Relaxed structures from a DFT study of interstitial H near the interface of HfO2 on Ge(001)

They can include metastable forms and reference structures, such as a clean host or a free molecule. Learned potentials proposed many of the starting structures, and made any amorphous part.

A periodic cell (Ge176H9Hf74O172, charge -1), relaxed in HSE06:
431
Lattice="11.3521 11.3521 0 -11.3521 11.3521 0 -0.0988 -0.4446 27.7928" pbc="T T T"
H 1.173 1.706 0.135
Ge -0.324 20.206 0.446
Ge -5.515 7.927 0.511
Ge 5.848 7.915 0.524
Ge -0.257 8.68 0.543
Ge 0.309 13.73 0.483
Ge -3.207 16.876 0.499
Ge -3.242 5.49 0.599
Ge -8.637 11.33 0.618
Ge 2.622 11.354 0.65
Ge 3.26 16.331 0.599
Ge -2.534 11.202 0.678
Ge -6.384 14.59 0.65
Ge 5.087 14.581 0.683
Ge 8.892 11.536 0.809
Ge 2.988 4.828 0.899
Ge 7.115 9.842 1.626
Ge -4.272 9.745 1.726
Ge -1.579 18.421 1.669
Ge -1.513 6.917 1.772
Ge -0.942 1.805 1.929
Ge 4.098 6.818 1.885
Ge 4.184 12.699 1.942
Ge 1.423 15.422 1.901
Ge 4.156 18.23 1.923
Ge 1.298 9.851 2.03
Ge -7.182 12.719 1.986
Ge -4.485 15.449 1.979
Ge 1.236 21.303 1.987
Ge -1.303 12.709 2.083
Ge 6.916 15.398 2.106
Ge 1.179 3.707 2.158
Ge -0.092 16.97 3.113
Ge 8.435 8.464 3.231
Ge -5.689 11.21 3.199
Ge 5.687 11.202 3.187
Ge 2.737 19.78 3.235
Ge -0.044 5.528 3.296
Ge -2.873 8.378 3.27
Ge 2.778 8.361 3.299
Ge -2.916 14.097 3.316
Ge 5.594 5.598 3.427
Ge 2.752 14.027 3.428
Ge 8.552 14.038 3.35
Ge -0.068 0.044 3.46
Ge -0.011 11.243 3.533
Ge 5.598 16.948 3.455
Ge -8.537 13.982 3.594
Ge 1.329 18.335 4.636
Ge 1.346 6.965 4.714
Ge 7.06 7.058 4.726
Ge -7.138 9.827 4.668
Ge 4.232 9.843 4.661
Ge 9.869 9.85 4.709
Ge -4.29 12.609 4.693
Ge 7.071 12.622 4.684
Ge -1.475 15.584 4.661
Ge -1.512 4.22 4.782
Ge -4.303 7.038 4.78
Ge -1.507 9.79 4.777
Ge -7.105 15.483 4.843
Ge 4.177 15.488 4.8
Ge 1.396 12.673 4.903
Ge -9.946 12.606 4.971
Ge 2.78 5.575 6.15
Ge -0.041 8.39 6.148
Ge 5.633 8.455 6.143
Ge 8.463 11.251 6.146
Ge 5.662 14.058 6.128
Ge -2.869 16.984 6.137
Ge 2.746 16.956 6.12
Ge -0.051 19.762 6.096
Ge -0.058 2.784 6.201
Ge -2.894 5.631 6.211
Ge -5.736 8.454 6.16
Ge 2.86 11.227 6.198
Ge -2.895 11.253 6.162
Ge -5.654 14.054 6.167
Ge -0.074 14.164 6.162
Ge -8.484 11.185 6.252
Ge 4.195 7.013 7.528
Ge -4.255 15.514 7.548
Ge 4.168 18.369 7.549
Ge -1.482 1.333 7.572
Ge 1.387 4.193 7.598
Ge -1.45 7.031 7.612
Ge 1.376 9.816 7.55
Ge -4.303 9.865 7.587
Ge 7.067 9.858 7.57
Ge -7.063 12.665 7.611
Ge -1.484 12.708 7.559
Ge 4.265 12.686 7.595
Ge 7.036 15.517 7.562
Ge 1.365 15.574 7.583
Ge -1.438 18.381 7.575
Ge 1.383 21.118 7.574
Ge -0.034 -0.113 8.945
Ge 5.629 5.588 8.921
Ge -0.036 11.268 8.937
Ge -2.864 2.79 8.986
Ge 2.839 2.765 8.973
Ge -5.75 5.595 8.953
Ge -0.02 5.617 9.006
Ge 2.778 8.4 8.967
Ge -2.843 8.493 9.007
Ge 8.511 8.474 8.995
Ge -5.664 11.267 9.048
Ge 5.682 11.267 9.002
Ge 2.823 14.146 8.964
Ge -2.844 14.152 9.006
Ge -0.028 16.983 9.024
Ge 2.776 19.747 9.034
Ge 1.4 1.314 10.314
Ge -4.302 7.04 10.309
Ge 7.051 7.021 10.303
Ge 4.211 9.824 10.322
Ge 1.38 12.704 10.304
Ge -1.402 4.184 10.404
Ge 4.229 4.213 10.409
Ge 1.357 7.043 10.446
Ge -7.134 9.839 10.392
Ge -4.224 12.711 10.42
Ge 7.094 12.718 10.394
Ge -1.409 15.548 10.433
Ge 4.202 15.577 10.442
Ge -1.409 9.903 10.465
Ge 9.944 9.876 10.469
Ge 1.348 18.389 10.505
Ge -2.834 5.696 11.708
Ge 5.599 8.383 11.717
Ge 2.802 11.279 11.668
Ge -2.855 17.054 11.744
Ge 0.039 2.706 11.773
Ge 2.735 5.586 11.841
Ge -5.704 8.41 11.766
Ge -8.561 11.285 11.761
Ge 8.559 11.382 11.844
Ge -5.674 14.126 11.781
Ge 0.03 14.077 11.796
Ge 5.655 14.11 11.791
Ge 0.01 8.492 11.937
Ge -2.747 11.398 11.895
Ge 2.751 16.962 11.91
Ge -0.012 19.844 11.994
Ge 6.994 9.939 13.006
Ge -4.111 4.125 13.068
Ge -4.291 9.953 13.081
Ge -7.169 12.747 13.137
Ge 4.133 12.702 13.102
Ge -4.107 15.46 13.103
Ge 4.177 6.982 13.209
Ge -1.337 1.402 13.338
Ge 1.336 4.158 13.275
Ge -7.144 7.045 13.258
Ge -1.441 7.027 13.296
Ge 1.492 9.982 13.269
Ge 1.315 15.52 13.288
Ge -9.878 9.96 13.363
Ge -1.275 12.746 13.416
Ge -1.509 18.405 13.355
Ge -5.435 5.688 14.296
Ge -5.504 16.973 14.321
Ge -5.815 11.247 14.446
Ge 5.47 11.182 14.412
Ge -2.285 3.334 14.514
Ge -0.548 5.108 14.481
Ge -3.104 8.407 14.518
Ge 8.06 8.4 14.514
Ge -2.266 14.689 14.549
Ge -0.558 16.486 14.503
Ge -8.096 8.843 14.648
Ge 3.153 8.756 14.574
Ge 2.664 13.938 14.605
Ge 2.665 2.583 14.665
O -4.477 7.218 14.707
O 6.71 7.189 14.675
Ge 0.27 0.224 14.827
Ge 0.386 11.525 14.874
O 4.366 9.993 15.231
O -6.953 10.122 15.242
O 1.514 1.407 15.478
H 6.273 11.87 15.528
H -5.021 11.946 15.562
O 1.606 12.746 15.56
O 3.841 14.527 15.696
H -0.089 5.355 15.902
H -0.11 16.762 15.933
O -5.409 5.24 16.011
O 2.532 8.411 16.148
O 7.605 8.943 16.142
O -7.786 14.152 16.141
O -5.529 16.585 16.051
O -2.746 3.053 16.186
O -8.575 8.451 16.24
O -3.217 8.838 16.248
O -2.731 14.451 16.229
O 3.018 5.561 16.325
O -0.31 10.771 16.258
O 10.875 11.02 16.277
O 3.163 17.102 16.279
O -2.777 5.943 16.693
O -2.922 17.398 16.657
Hf -4.623 7.113 16.846
Hf 6.56 7.174 16.852
O -0.014 7.863 17.011
O -6.104 8.262 17.133
O 4.851 7.98 17.296
Hf 4.092 15.74 17.332
Hf 1.897 6.854 17.387
O -9.201 10.671 17.427
O 4.271 12.022 17.385
Hf -3.824 4.18 17.458
Hf 4.013 4.366 17.54
Hf 4.078 9.8 17.518
O 2.121 10.59 17.527
O -6.939 11.927 17.515
O -3.234 11.892 17.532
O -5.537 14.437 17.543
O 5.811 14.399 17.467
Hf -3.81 15.632 17.472
Hf 2.143 18.316 17.518
O 0.477 19.43 17.461
O 8.126 11.891 17.592
O -1.627 20.219 17.631
Hf -8.832 12.644 17.682
Hf -7.28 9.754 17.781
O 0.333 5.589 17.874
Hf 0.333 9.653 17.949
O 6.047 10.362 17.902
Hf 2.382 12.56 17.907
O 2.321 14.603 17.855
O 0.375 17.055 17.865
Hf 6.186 12.493 18.004
Hf -1.355 18.264 18.041
Hf 0.204 21.359 17.964
O 2.214 3.292 18.133
Hf -3.228 9.863 18.124
Hf 8.086 9.879 18.089
Hf -5.067 12.559 18.116
Hf -1.425 6.643 18.2
O -5.416 5.682 18.342
O -5.129 10.371 18.371
O -5.373 16.99 18.41
O -3.567 7.738 18.54
O 7.609 7.814 18.531
O 0.463 1.027 18.591
Hf -1.587 12.851 18.562
Hf -1.653 1.493 18.665
O -1.407 10.753 18.679
O 0.47 12.559 18.667
O -8.454 8.294 18.848
O 2.936 16.862 18.812
O -0.889 3.398 18.903
O 2.887 5.662 18.861
O 1.907 8.292 18.857
O -3.317 14.077 18.93
O 7.989 14.089 18.948
O -0.854 14.824 18.851
O -2.976 5.241 18.977
O -2.808 16.667 18.959
Hf 1.011 15.574 19.076
O -1.146 8.416 19.166
O 9.856 10.782 19.165
Hf 0.886 4.226 19.286
O 3.98 9.87 19.565
O -10.316 10.097 19.845
O -7.165 10.145 19.816
O -8.439 12.505 19.763
Hf -4.485 6.471 19.938
O 5.696 12.26 19.895
O 2.811 12.414 19.895
O -7.071 15.06 19.905
Hf -4.45 17.878 19.929
O 0.666 10.251 20.007
O -5.416 12.39 20.047
O 4.285 15.016 19.951
O -1.037 18.396 19.965
O -0.984 5.847 20.137
O 7.577 10.23 20.076
O -3.334 10.115 20.193
Hf -2.258 15.304 20.386
Hf -2.255 3.984 20.465
O -5.294 8.191 20.57
O 5.961 8.179 20.561
Hf -10.267 12.068 20.611
O -1.348 12.879 20.611
O -1.577 1.581 20.685
Hf 2.414 9.078 20.698
Hf -1.415 9.742 20.692
Hf 5.649 10.251 20.713
O 1.198 14.291 20.701
O 1.121 2.754 20.816
Hf 3.463 5.406 20.823
Hf -8.696 9.093 20.763
Hf -5.357 10.293 20.799
Hf 0.914 12.271 20.848
Hf 3.44 16.73 20.794
O 1.318 16.834 20.789
O 1.343 5.314 20.992
Hf -6.903 13.407 20.966
Hf 4.416 13.39 20.997
Hf 9.234 10.562 21.185
O -3.447 5.449 21.337
O 3.323 7.336 21.329
O -3.412 16.795 21.271
O -5.932 5.745 21.417
O 3.403 18.64 21.395
O 5.423 5.786 21.451
O -0.85 15.973 21.621
Hf -0.416 18.163 21.836
O -1.935 8.187 21.88
O 0.726 8.252 21.948
O -0.877 4.026 22.014
Hf -0.442 6.517 21.959
O 4.096 9.545 22.049
O -9.294 10.832 22.022
O -3.176 14.416 22.041
O -1.967 20.096 21.973
O -3.328 3.086 22.087
O 1.892 10.801 22.075
O 0.893 19.717 22.098
O -7.143 9.502 22.187
O -0.657 10.924 22.225
O 10.941 11.248 22.172
O 5.309 11.685 22.327
Hf -6.178 7.724 22.419
Hf 5.124 7.746 22.404
O -5.976 11.684 22.395
Hf 0.914 15.363 22.447
O 3.13 4.39 22.54
O -3.315 11.564 22.541
O 8.212 11.648 22.504
O -8.181 13.138 22.5
O 3.1 13.073 22.479
O 2.958 15.731 22.491
Hf 1.116 3.797 22.584
Hf -1.944 12.881 22.64
O -5.928 14.496 22.579
O 5.258 14.486 22.62
Hf -4.626 4.51 22.728
Hf -4.512 15.907 22.695
O -4.601 9.213 22.81
O 6.658 9.303 22.755
Hf -1.722 1.982 22.855
O 0.24 13.316 22.93
O 6.762 6.759 23.339
O -4.625 6.656 23.395
Hf 0.583 9.718 23.403
Hf -7.745 11.237 23.371
Hf 3.505 11.202 23.374
O 0.73 17.179 23.421
O -1.8 17.901 23.366
Hf 0.577 21.24 23.385
O 0.302 2.116 23.493
O 0.761 5.708 23.482
O -1.807 6.31 23.49
Hf -2.997 8.115 23.699
Hf 8.334 8.238 23.699
Hf 6.669 11.143 23.882
Hf -4.636 11.114 23.991
Hf -7.42 14.569 24.02
Hf 3.661 14.561 23.983
O 2.429 9.611 24.222
O -6.784 7.477 24.34
O 4.608 7.477 24.336
O -1.021 8.903 24.415
O -8.982 9.865 24.352
O -1.691 14.777 24.447
O -1.046 20.47 24.427
O -2.006 3.367 24.469
O 1.594 14.979 24.51
O -3.994 16.016 24.613
O 1.981 3.684 24.66
O -4.153 4.563 24.733
O 4.879 10.447 24.709
O -1.645 12.282 24.651
O 9.274 12.327 24.669
O -6.425 10.417 24.759
O 2.757 12.697 24.849
O -3.3 9.855 24.941
O 7.934 9.913 24.945
O -8.147 12.764 24.926
O 6.627 12.905 24.922
Hf 0.745 13.059 24.935
O 4.641 16.076 24.864
O 4.772 4.743 25.008
O 0.395 11.022 25.039
O -4.267 12.881 24.972
Hf -2.023 16.77 25.024
Hf -2.2 5.301 25.13
O -11.099 11.247 25.103
Hf 1.192 1.694 25.304
Hf 1.53 5.637 25.344
Hf -5.411 6.246 25.311
Hf 6.071 6.305 25.306
Hf 1.41 17.072 25.368
O -3.322 6.982 25.5
O -3.249 18.391 25.479
Hf -7.733 8.829 25.596
Hf 3.667 8.817 25.621
Hf -1.519 10.479 25.624
Hf 9.724 10.626 25.642
O 2.156 18.833 25.739
O 2.284 7.345 25.791
Hf 8.192 13.642 25.768
Hf -2.672 13.667 25.806
O -0.349 5.434 26.074
O -0.379 17.098 26.086
O 0.049 2.682 26.568
O -0.392 13.605 26.628
O -6.169 7.753 26.667
O 5.235 7.812 26.668
O 2.482 16.144 26.826
O -2.723 15.482 26.914
H 0.243 19.366 26.93
O -2.779 4.095 26.977
O -2.657 11.77 26.999
O 8.528 11.982 27.044
H -6.055 13.742 27.024
H 0.352 7.807 27.055
H 5.488 13.746 27.069
O 1.892 4.749 27.217
O 3.245 9.907 27.235
O -7.92 9.827 27.33
O -9.646 12.122 27.38
Ge -0.041 4.175 27.56
O -4.699 6.014 27.644
O -1.429 9.598 27.61
O 9.885 9.838 27.629
O -4.692 17.372 27.571
O 1.399 12.088 27.682
